DFT results

According to DFT-HSE06, rhombohedral Al3 N5 Zn3 (space group #160) has a theoretical least direct gap of 1.95 eV, a density of 4.78 g/cm³ and an energy above competing phases of 112 meV/atom.
According to DFT-r2SCAN, the (211) surface of cubic Mg6 O8 Ti1 (space group #225) has a surface energy of 2.05 J/m2.
At the DFT-r2SCAN level, tetragonal La1 Mg9 Pd2 (space group #141) shows a net moment of 0.00 μB/atom.
At the DFT-r2SCAN level, the (010) surface of orthorhombic Ru1 Se2 Y3 (space group #71) shows a work function of 3.23 eV.
At the DFT-HSE06 level, cubic As1 B4 P3 (space group #215) shows a volume of 12.1 Å³/atom.
According to r2SCAN+rVV10, scheelite-type thallium(I) perrhenate has a net moment of 0.00 μB/atom.
According to r2SCAN+rVV10, triclinic Se4 Te2 (space group #2) has a volume of 29.5 Å³/atom.
According to DFT-HSE06, Sr3CaY2MgSn5O18 (space group P21/m) has an energy of formation of -2.41 eV/atom.
According to r2SCAN+rVV10, rhombohedral C1 F7 N1 O1 (space group #160) has a net moment of 0.00 μB/atom.
According to r2SCAN+rVV10, KNaGa2BiSb7 (space group Pmn21) has a net moment of 0.00 μB/atom.
According to DFT-r2SCAN, orthorhombic Ag1 Ir3 O8 (space group #71) has a density of 10.16 g/cm³, an energy above competing phases of 43 meV/atom, a cohesive energy of 4.62 eV/atom and a states at Fermi level of 0.68 per eV per atom.
At the r2SCAN, at 300 K with vibrations level, tetragonal O6 Sc2 W1 (space group #136) shows a volume at 300 K with vibrations by r2SCAN of 11.82 Å³ per atom.
According to Boltzmann equation in r2SCAN, trigonal As1 B1 Be8 S6 Se2 (space group #156) (temperature: 300) has a mean lattice thermal conductivity in r2SCAN at 300 K of 69.0 W/(m K), a lattice thermal conductivity in its worst direction at 300 K by the Boltzmann equation in r2SCAN of 29.59 W/(m K), a ratio of the best direction's lattice thermal conductivity to the worst's at 300 K by the Boltzmann equation in r2SCAN of 3.00 and a mean width of the phonons, as a share of their frequency, at 300 K by the Boltzmann equation in r2SCAN of 0.27 %.
According to PBEsol, with HSE06's band energies, trigonal Mo2 S4 Se2 W1 (space group #156) (carriers: holes) has a hole mobility from full matrix elements, along the best axis of 1200 cm²/(V s), a hole mobility in the basal plane of 1200 cm²/(V s), a hole mobility along c, where the crystal is tetragonal, trigonal or hexagonal of 14 cm²/(V s), a weighted hole mobility, the mobility times the density-of-states mass to the power 3/2 of 700 cm²/(V s), a momentum relaxation time of holes of 290 fs and a size of the Seebeck coefficient with 10¹⁸ holes per cm³, by that model of 410 μV/K.
According to DFT-r2SCAN, Ge31Si (space group R-3m) has a density of 5.20 g/cm³, an energy above competing phases of 0 meV/atom and a cohesive energy of 3.90 eV/atom.
At the DFT-r2SCAN level, the (001) surface of orthorhombic ordered Cd0.5Zn0.5Sb0.5As0.5 (space group #19) shows an ionization energy of 4.67 eV.
According to DFT-HSE06, trigonal Ba3 Ir1 O9 Sc2 (space group #164) has a theoretical band gap of 1.96 eV.
According to Boltzmann equation in PET-MAD, on a structure that the potential relaxed and DFT didn't, rhombohedral O9 Pb3 Sb4 (space group #146) (temperature: 300) has a mean lattice thermal conductivity at 300 K by the Boltzmann equation in a learned potential of 0.65 W/(m K), a lattice thermal conductivity in its best direction at 300 K by the Boltzmann equation in a learned potential of 0.67 W/(m K), a lattice thermal conductivity in its worst direction at 300 K by the Boltzmann equation in a learned potential of 0.61 W/(m K), a ratio of the best direction's lattice thermal conductivity to the worst's at 300 K by the Boltzmann equation in a learned potential of 1.10, a mean lattice thermal conductivity with one isotope of each element at 300 K by the Boltzmann equation in a learned potential of 0.65 W/(m K) and a mean width of the phonons, as a share of their frequency, at 300 K by the Boltzmann equation in a learned potential of 6.83 %.
According to DFT-r2SCAN, hexagonal Be2 Ru1 (space group #189) has a density of 6.27 g/cm³, a cohesive energy of 4.61 eV/atom and a states at Fermi level of 0.46 per eV per atom.
At the DFT-r2SCAN level, tetragonal iron dioxide (space group #141) shows a density of 4.36 g/cm³, an energy above competing phases of 168 meV/atom, a cohesive energy of 4.70 eV/atom and a states at Fermi level of 0.02 per eV per atom.
According to DFT-r2SCAN, Gd3PtP3 (space group P63/mmc) has a shear modulus of 54 GPa and a Young's modulus of 139 GPa.
At the a calculation of effective masses (r2SCAN on HSE06's structure, without spin-orbit coupling) level, Li2InGeO3N (space group Pmn21) shows a holes' distance to the next band at their edge of 0.09 eV.
According to derived from AMSET without the carriers' screening of phonons (r2SCAN's bands fitted to HSE06's, with spin-orbit coupling), and from the phonons' Boltzmann equation (r2SCAN+rVV10), orthorhombic Cu2 Te3 Ti1 (space group #59) (temperature: 300) has a peak figure of merit with holes at 600 K for the lattice scaled from 300 K of 1.24.
According to Boltzmann equation in PBEsol, tetragonal Ag1 Ge2 O12 Sc2 Sr2 V1 (space group #142) (temperature: 300) has a mean lattice thermal conductivity at 300 K by the Boltzmann equation in PBEsol of 1.30 W/(m K), a lattice thermal conductivity in its worst direction at 300 K by the Boltzmann equation in PBEsol of 1.26 W/(m K), a ratio of the best direction's lattice thermal conductivity to the worst's at 300 K by the Boltzmann equation in PBEsol of 1.10, a mean width of the phonons, as a share of their frequency, at 300 K by the Boltzmann equation in PBEsol of 4.36 % and a share of the lattice thermal conductivity that is tunnelling between modes at 300 K by the Boltzmann equation in PBEsol of 56.71 %.